Crystal, Case, Method, Remark, Result
Al_3 on α-Al2O3(0001) with 15.3 μ-OH per nm² (hydroxylated surface), not reacted with the substrate, rev-vdW-DF2, the same calculation in r2SCAN+rVV10 missed its lab check; may include a change of the surface itself; rests on an intact structure that is metastable against reacting with the surface, energy of the heaped or upright form less the flat-lying form -0.83 eV
short-circuited Ru(0001)/Hf0.5Zr0.5O2(111)/Ru(0001) capacitor with a polar Pca2_1 film, "6 cation planes thick, ordered alloy, at -1% biaxial strain, hcp Ru strained to fit the film, abrupt single-domain model, polarization counted from cubic fluorite", r²SCAN+rVV10, this method missed its lab check; includes any change in the interface's bonding, switching-induced shift of the electron injection barrier (P away from minus toward the electrode) -0.23 eV; thick-film-scaled ΔΦ_B for electrons (P away from electrode − P toward electrode) -0.21 eV; effective charge-screening length l_eff -0.027 angstrom
low quartz (silica), "Cu at an interstitial site, charge +2, spin 1/2, about C1 symmetry, nucleus: Cu with 4 O at 1.89 to 2.26 Å, part of the defect and with the most spin", PBEsol on HSE06 geometries, "transition-metal guests' couplings missed their lab check; the orbital term is left out, and may be large", ⁶³Cu anisotropic hyperfine constant b (A∥ = a + 2b) 217 MHz
(101)-oriented anatase-phase TiO2 with HBr adsorbed on its previously bare surface at an areal density of 2.6 nm⁻², A = 1.16 nm² per surface cell, r²SCAN+rVV10, -, "avg. Bader partial charge, added Br on 1 Ti -0.54 e; d(Br-Ti), mean for added Br bonded to 1 Ti 2.458 angstrom"